Zn3Bi2 (Pn-3m), pressurized to 6 GPa
functional: MACE-MPA-0 (machine-learned potential)
volume: 25.3 Å3/atom